Computed values

In5SbPAs3 [P1, #1]; RPBE (remark: doubtful: it includes the strain energy of another functional's geometry); mixing energy relative to In5P2As3 and In5Sb2As3 in the C2 structure 5.768 meV atom⁻¹